Simulation summary

tetragonal Al₃PAs₂ (I-4m2), (100) slab, slab thickness = 8.0 Å | DFT (PBE) | surface energy 0.75 J/m²
hexagonal boron nitride (BN) (P-6m2) | rev-vdW-DF2 | mean electron mass 0.85 electron masses
L10 AuPd (P4/mmm) | DFT (PBEsol) | density 16.04 g/cm³ | mean distance to the nearest neighbour 2.810 Å | mean distance from Pd to its 12 nearest neighbours 2.811 Å | mean distance from Au to its 12 nearest neighbours 2.811 Å
fct iron platinum, (110) slab, slab thickness = 9.5 Å | DFT (PBEsol) | work function 5.04 eV
tetragonal ordered InP₀.₈As₀.₂ (I-4m2) | DFT (PBE) | elastic constant C33 83.20 GPa | elastic constant C44 39.29 GPa | Poisson's ratio (Hill average) 0.277 | Vickers hardness (empirical estimate) 4.521 GPa | longitudinal speed of sound in a polycrystal 4.520 km/s | transverse speed of sound in a polycrystal 2.512 km/s
hexagonal tin(IV) oxide (SnO₂) (P6₂22) | HSE06 hybrid DFT | calculated band gap 3.44 eV [measured: SnO2 (P42/mnm): band gap = 3.5 eV (approximate)]
monoclinic Ti₂ZrHfO₈ (P2) | DFT (PBE) | energy of mixing from ZrTiO4 and HfTiO4 in the P2/c structure 0.395 meV/atom
tetragonal Zr₂SrBaO₆ (I-42m) | DFT (PBEsol) | volume 14.2 Å³ per atom